First-principles data

| compound | case | theory | remark | result |
|---|---|---|---|---|
| AbA BcB AbA CaC AcA polytype of 5-layer MoS₂ | sites lettered from the bottom, anions in capitals | rev-vdW-DF2 | not checked against measurements | mean electrostatic potential at the atomic positions in layer 2 referenced to that in layer 1 (bottom layer counted first) -51.2 mV; mean electrostatic potential at the atomic positions in layer 3 referenced to that in layer 2 (bottom layer counted first) 61.5 mV; mean electrostatic potential at the atomic positions in layer 4 referenced to that in layer 3 (bottom layer counted first) 61.5 mV; mean electrostatic potential at the atomic positions in layer 5 referenced to that in layer 4 (bottom layer counted first) -9.0 mV |
| 8-layer WSe₂ with AbA BcB CaC AbA BcB CaC AbA BcB stacking | sites lettered from the bottom, anions in capitals | optB86b-vdW | not checked against measurements | mean electrostatic potential at the atomic positions in layer 2 referenced to that in layer 1 (bottom layer counted first) -41.0 mV; mean electrostatic potential at the atomic positions in layer 3 referenced to that in layer 2 (bottom layer counted first) -50.7 mV; mean electrostatic potential at the atomic positions in layer 4 referenced to that in layer 3 (bottom layer counted first) -50.8 mV; mean electrostatic potential at the atomic positions in layer 5 referenced to that in layer 4 (bottom layer counted first) -50.6 mV; mean electrostatic potential at the atomic positions in layer 6 referenced to that in layer 5 (bottom layer counted first) -50.7 mV; mean electrostatic potential at the atomic positions in layer 7 referenced to that in layer 6 (bottom layer counted first) -51.0 mV |
| a 3-layer stack of MoSe2 in AbA CaC AbA stacking | sites lettered from the bottom, anions in capitals | HSE06 on r2SCAN+rVV10 geometries | not checked against measurements | mean electrostatic potential at the atomic positions in layer 2 referenced to that in layer 1 (bottom layer counted first) 52.9 mV; mean electrostatic potential at the atomic positions in layer 3 referenced to that in layer 2 (bottom layer counted first) -52.9 mV |
| a 5-layer stack of BN in Ab Ca Ab Ba Ab stacking | sites lettered from the bottom, anions in capitals | r2SCAN+rVV10 | not checked against measurements | mean electrostatic potential at the atomic positions in layer 2 referenced to that in layer 1 (bottom layer counted first) -90.4 mV; sheet density of electrons donated by layer 1 to layer 2 above 2.99 ×10¹² cm⁻²; mean electrostatic potential at the atomic positions in layer 3 referenced to that in layer 2 (bottom layer counted first) 121.8 mV; sheet density of electrons donated by layer 2 to layer 3 above -3.28 ×10¹² cm⁻²; mean electrostatic potential at the atomic positions in layer 4 referenced to that in layer 3 (bottom layer counted first) 1.9 mV; sheet density of electrons donated by layer 3 to layer 4 above 0.01 ×10¹² cm⁻² |
| a 4-layer stack of H-MoTe2 in AbA BcB CbC BcB stacking | sites lettered from the bottom, anions in capitals | r2SCAN+rVV10 | not checked against measurements | mean electrostatic potential at the atomic positions in layer 2 referenced to that in layer 1 (bottom layer counted first) -43.0 mV; sheet density of electrons donated by layer 1 to layer 2 above 1.43 ×10¹² cm⁻²; mean electrostatic potential at the atomic positions in layer 3 referenced to that in layer 2 (bottom layer counted first) -1.1 mV; sheet density of electrons donated by layer 2 to layer 3 above -0.02 ×10¹² cm⁻²; mean electrostatic potential at the atomic positions in layer 4 referenced to that in layer 3 (bottom layer counted first) -6.7 mV; sheet density of electrons donated by layer 3 to layer 4 above 0.12 ×10¹² cm⁻² |
| 5-layer WS₂ with AbA CaC AcA CbC BcB stacking | sites lettered from the bottom, anions in capitals | HSE06 on r2SCAN+rVV10 geometries | not checked against measurements | mean electrostatic potential at the atomic positions in layer 2 referenced to that in layer 1 (bottom layer counted first) 54.5 mV; mean electrostatic potential at the atomic positions in layer 3 referenced to that in layer 2 (bottom layer counted first) 0.2 mV; mean electrostatic potential at the atomic positions in layer 4 referenced to that in layer 3 (bottom layer counted first) -49.7 mV; mean electrostatic potential at the atomic positions in layer 5 referenced to that in layer 4 (bottom layer counted first) -6.8 mV |
| 3-layer stack of InSe in AbbA CaaC AccA stacking | sites lettered from the bottom, anions in capitals | optB86b-vdW | not checked against measurements | mean electrostatic potential at the atomic positions in layer 2 referenced to that in layer 1 (bottom layer counted first) 25.2 mV; mean electrostatic potential at the atomic positions in layer 3 referenced to that in layer 2 (bottom layer counted first) -18.9 mV |